DFT results

Compound, Space group, Theory, Result
Ba₆Ti₅OS₁₅, C222₁, DFT (r2SCAN), electron mass parallel to the a-axis 0.78 m_e; conduction-band effective mass along b 1.3 m_e; electron effective mass along c 3.2 m_e
clinopyroxene NaMnGe₂O₆, -, r2SCAN+U, electron mass 6° off the a-axis 1.1 m_e; conduction-band effective mass along b 1.8 m_e; electron m* at 6° relative to the a–b plane normal 8.8 m_e
ZnSnO2, C2/m, DFT (r2SCAN), m_e* at 16° from c 0.42 m_e; effective electron mass m*_e (⊥ to that direction) 0.70 m_e
Pb₂MnSnCl₈, P2/m, r2SCAN+U+rVV10, m_e* at 6° from [101̄] 0.79 m_e; conduction-band effective mass along b 0.97 m_e; m_e* at 9° from [101] 8.8 m_e
Li₂Zr(PO₄)₂, P3̄, DFT (r2SCAN), electron effective mass in the ab plane 5.8 m_e
pseudo-orthorhombic CAS2, -, DFT (r2SCAN), m_e* at 25° from [101̄] 0.51 m_e; effective electron mass m*_e (⊥ to that direction) 0.52 m_e
SrZrCl6, R-3, r2SCAN+rVV10, electron effective mass in the ab plane 4.5 m_e; electron effective mass along c 6.1 m_e
copper aluminate (CuAl₂O₄), I4₁/amd, DFT (r2SCAN), electron effective mass in the ab plane 2.5 m_e; electron effective mass along c 2.6 m_e
ZnPtTeO6, P-31c, DFT (r2SCAN), electron effective mass in the ab plane 0.42 m_e; electron effective mass along c 0.39 m_e
CeEuAgTe₃, Cmcm, r2SCAN+rVV10, electron mass parallel to the a-axis 0.80 m_e; conduction-band effective mass along b 1.2 m_e; electron effective mass along c 1.8 m_e
Cs₄Ru₂OCl₁₀, Pbca, r2SCAN+rVV10, conduction-band effective mass along b 23 m_e; electron mass parallel to the a-axis 28 m_e
Fe3TiSn2(PO4)6, R3, r2SCAN+U, electron effective mass in the ab plane 21 m_e
calcium sulfate (CaSO₄), Pmn2₁, DFT (r2SCAN), electron effective mass along c 0.50 m_e; conduction-band effective mass along b 0.51 m_e; electron mass parallel to the a-axis 0.54 m_e
V₂O₂IBr, Pmm2, r2SCAN+U+rVV10, conduction-band effective mass along b 1.7 m_e; electron mass parallel to the a-axis 3.1 m_e
C₃H₉Cl₄SSb, C2/c, r2SCAN+rVV10, m_e* at 14° from [101] 1.1 m_e; conduction-band effective mass along b 3.3 m_e; m_e* at 18° from [101̄] 5.4 m_e
Na₂AgPmBr₆, R3, r2SCAN+rVV10, electron effective mass in the ab plane 1.0 m_e; electron effective mass along c 0.98 m_e